Calculated properties

Crystal  Symmetry  Method  Remark  Formation energy [eV atom⁻¹]  experimental value
CsKTl<sub>2</sub>Pb<sub>2</sub>  P4mm  SevenNet-0 (machine-learned potential)  -  -0.17  -
Ni<sub>10</sub>SnSb  C2/m  LAK  doubtful: it includes the strain energy of another functional's geometry  0.09  -
Cu<sub>2</sub>ScInS<sub>3</sub>Te  P1  PET-OMat-S (machine-learned potential)  -  -0.72  -
Sr<sub>2</sub>Bi<sub>2</sub>O<sub>7</sub>  Imma  GGA-PBEsol  -  -1.77  -
Hg<sub>4</sub>STe<sub>3</sub>  Cm  PET-OMat-S+D3(BJ) (machine-learned potential)  -  -0.09  -
AlVO4  F-43m  r²SCAN  -  -2.86  -
CoGaSn  F-43m  SevenNet-l3i5 (machine-learned potential)  -  -0.14  -
CsLiCdTe<sub>2</sub>  I-4m2  LAK  -  -1.03  -
Rb<sub>2</sub>NaZrOF<sub>5</sub>  I4mm  optPBE-vdW  -  -3.34  -
Ba2Zn2SiGa  P-6m2  mBEEF  doubtful: it includes the strain energy of another functional's geometry  -0.37  -
RbNa<sub>2</sub>OCl  P4/mbm  MACE-MPA-0+D3(BJ) (machine-learned potential)  doubtful  -1.58  -
Sr2ZnSi3  Cm  DFT-LDA  doubtful: it includes the strain energy of another functional's geometry  -0.37  -
GeTi<sub>2</sub>SiSb<sub>2</sub>  P-4m2  r²SCAN  -  -0.46  -
V4CrMo3  Fmmm  HSE  -  0.05  -
TiSiO<sub>4</sub> (titanium orthosilicate)  I-4m2  mBEEF  -  -3.04  -
Al<sub>4</sub>NP<sub>2</sub>As  Pm  HSE  -  -0.69  -
Zr<sub>2</sub>Mo<sub>2</sub>C<sub>3</sub>Si  Imm2  PET-MAD-S 1.6 (machine-learned potential)  -  -0.16  -
ZrTaW<sub>2</sub>Si<sub>2</sub>  Fmm2  WC  doubtful: it includes the strain energy of another functional's geometry  -0.40  -
Ti2InSb3  P-4m2  OFR2  -  -0.29  -
Cd<sub>3</sub>Ga<sub>3</sub>Sb<sub>3</sub>Se<sub>2</sub>S  Cm  r²SCAN  -  -0.50  -
RhPdAg<sub>4</sub>  Pmmm  AM05  -  0.12  -
Zr<sub>5</sub>TiSn<sub>2</sub>  I4/mmm  RPA@r2SCAN  -  -0.38  -
TiAlCu<sub>2</sub>  P4/nmm  r²SCAN  -  -0.22  -
Zr<sub>2</sub>SnSe<sub>6</sub>  P-3m1  rVV10  -  -0.97  -
Pb5SSeTe3  R3m, No. 160  PET-MAD-S 1.6 (machine-learned potential)  -  -0.58  -
BaPtGa<sub>2</sub>  R-3m  r²SCAN  -  -0.75  -
Ag<sub>2</sub>GeS<sub>3</sub>  Cmc2<sub>1</sub>  DFT-LDA  doubtful: it includes the strain energy of another functional's geometry  -0.25  formation enthalpy -198 kJ/mol (298 K, EMF)
Ge4SSe7  P3m1  SOGGA11  doubtful: it includes the strain energy of another functional's geometry  0.01  -
HgIn<sub>2</sub>Se<sub>4</sub> (mercury indium selenide)  P-42m  RPA@r2SCAN  -  -0.55  -
CsLiS  R-3m  HSE  -  -1.08  -
LaHgHfAs<sub>3</sub>  P2<sub>1</sub>/m  r²SCAN  -  -0.94  -
CuNiO<sub>2</sub>  Pmmm  optB88-vdW  doubtful: it includes the strain energy of another functional's geometry  -0.77  -